Simulation summary

| crystal | space group | system | measured | functional | remark | result |
|---|---|---|---|---|---|---|
| TiHfCN | Pmma | - | - | SCAN | - | volume 11.0 Å3/atom |
| Ga4InP3As2 | R3m | ε_[11-20] = +1.5%, uniaxial | - | HSE | - | lattice parameter a 3.988 Å; unit-cell parameter c 48.81 Å; crystallographic density D_x 4.672 g/cm^3; average nearest-neighbour interatomic distance 2.401 Å; shortest In–neighbor distance in the first coordination shell 2.497 Å; maximum first-shell bond length around indium 2.633 Å |
| Zn3Se2Te | Imm2 | -3% biaxial strain in the (001) plane | - | GGA-PBEsol | without LO-TO splitting | highest phonon wavenumber at q = 0 (without LO–TO splitting) 229 cm^-1 |
| TaCu3 | I4/mmm | on the lattice of TaNi3 | - | r²SCAN | - | lowest zone-center optical phonon frequency (negative if imaginary) 152.1 cm^-1 |
| CaLi4Sb2 | R-3m | - | - | GGA-PBEsol | - | electron band mass 0.35 m_e |
| WMgN2 | P63mc | - | - | r²SCAN | - | volume 10.8 Å3/atom |
| TlIn3P2Bi2 | C2 | - | - | GGA-PBEsol | - | volume 31.4 Å3/atom |
| ZnAg2O2 | Ibam | - | - | GGA-PBEsol | - | isotropic shear modulus μ (Hill approximation) 12.71 GPa; Young's modulus (Voigt–Reuss–Hill average) 34.92 GPa; Poisson's ratio (Hill) 0.373; longitudinal sound speed in the polycrystalline material 3.226 km s⁻¹; polycrystalline shear wave velocity 1.451 km s⁻¹ |
| InZnCsBr6 | P312 | - | - | GGA-PBEsol | - | K_0 15 GPa |
| Sc2Se3 | R-3m | - | - | rev-vdW-DF2 | - | m_h* (harmonic average over directions) 0.692 m_e; isotropic shear modulus μ (Hill approximation) 21.00 GPa; Young's modulus (Voigt–Reuss–Hill average) 52.55 GPa; C11 99.67 GPa; C12 24.49 GPa |
| AgYSe2 | P2/m | - | - | GGA-PBEsol | - | volume 25.1 Å3/atom |
| CsSbTe2 | R3m | - | - | PET-OMat-S (machine-learned potential) | - | C44 13.67 GPa; Poisson's ratio (Hill) 0.285; longitudinal sound speed in the polycrystalline material 2.675 km s⁻¹; polycrystalline shear wave velocity 1.466 km s⁻¹; elastic Debye temperature θ_D 141.5 K |
| orthorhombic TaLaO4 | - | - | - | SevenNet-0+D3(BJ) (machine-learned potential) | - | E_f -3.33 eV atom⁻¹ |
| MgSe2 | R-3m | under biaxial strain of +3.6% in the (0001) plane, other dimensions fixed | - | AM05 | - | electronic DOS in a window of about ±0.2 eV centered on the Fermi energy 0.101 states/eV per atom; energy relative to the unstrained structure 18.18 meV/atom; half-trace of the in-plane stress tensor (compression negative) 3.092 GPa |
| Zn6MgSe7 | R3m | - | - | r²SCAN | - | E_f -0.93 eV atom⁻¹ |
| CdTe | P42/mnm | - | CdTe (F-43m): formation enthalpy -102 kJ/mol, or -0.529 eV/atom (298 K) | PET-MAD-S 1.6 (machine-learned potential) | - | E_f -0.53 eV atom⁻¹ |
| AlNi2Pd | P4/mmm | pressurized to 7.5 GPa | - | revTPSS | - | electronic DOS in a window of about ±0.2 eV centered on the Fermi energy 0.718 states/eV per atom; average band velocity magnitude at E_F 2.968 10⁵ m/s; DOS spin polarization near E_F -52.60 %; largest single-site spin moment (m_max) 0.344 Bohr magnetons |
| GaAgV2 | P4/mmm | - | - | r²SCAN | - | E_f 0.06 eV atom⁻¹ |
| Zr2HfGeC4 | P3m1 | lattice parameters set to HfZr2SiC4 values | - | GGA-PBEsol | - | calculated minimum direct band gap 0.894 eV |
| InAl4N5 | Imm2 | -1% biaxial strain in the (001) plane | - | GGA-PBEsol | - | volume 11.2 Å3/atom |
| Sr2AuSb | Fm-3m | - | - | LDA | - | volume 28.1 Å3/atom |
| Ta2Hf2CN3 | Pmmm | - | - | OFR2 | doubtful: it includes the strain energy of another functional's geometry | E_f -1.43 eV atom⁻¹ |
| Ga3CuSc2 | P3m1 | lattice parameters set to Sc2AuGa3 values | - | r2SCAN+SOC | - | electronic DOS in a window of about ±0.2 eV centered on the Fermi energy 0.200 states/eV per atom |
| Pt2RhSc | P4/mmm | - | - | r2SCAN+rVV10 | - | volume 15.2 Å3/atom |
| Bi2BaO4 | C2/m | (100) plane strained biaxially by -1.2% | - | rVV10 | - | lowest zone-center optical phonon frequency (negative if imaginary) 39.87 cm^-1 |
| ZnCa2Sr | P4mm | - | - | r²SCAN | - | basal-plane ρλ 17.99 10⁻¹⁶ Ω m²; ρλ product along [001] 15.32 10⁻¹⁶ Ω m² |
| PbRh4La4Si3 | I4mm | - | - | r²SCAN | - | electronic DOS in a window of about ±0.4 eV centered on the Fermi energy 0.842 states/eV per atom |
| AlGaTeS2 | Cmc21 | - | - | r2SCAN+D3(BJ) | - | mean nearest-neighbour (NN) distance of tellurium for a coordination number of 3 2.636 Å |
| Hg4Cd2STe5 | P3m1 | - | - | SOGGA | - | lowest zone-center optical phonon frequency (negative if imaginary) 14.82 cm^-1 |
| ThCa2S4 | Cmmm | ε_[001] = -3%, uniaxial | - | GGA-PBEsol | - | energy relative to the unstrained structure 6.833 meV/atom; uniaxial stress σ (positive in tension) -2.740 GPa |
| SnZr2C MAX phase | - | - | - | r²SCAN | - | phonon-induced electrical resistivity parallel to the basal plane at room temperature 14.54 μΩ cm; c-axis ρ_e-ph at room temperature 29.76 μΩ cm; electron-phonon coupling constant λ 0.361; 300 K electron mean free path 8.966 nm |
| SnBaKRbI6 | R3 | - | - | GGA-PBEsol | - | E_f -1.44 eV atom⁻¹ |